Computed values

gas-phase ion-pair formation e⁻ + MgCp(SMe) → MgCp⁺ + SMe⁻ + e⁻ by PBE0-D3(BJ)//ωB97X-D3(BJ) (remark: not checked against measurements) => thermodynamic threshold (T = 0 K) 8.07 eV
dissociative (e,2e) reaction of gas-phase HfH2F2 leading to neutral HfH2F and the F⁺ ion by B2GP-PLYP-D3(BJ)//ωB97X-D3(BJ) (remark: not checked against measurements; a structure keeps a stray imaginary mode) => thermodynamic threshold (T = 0 K) 24.63 eV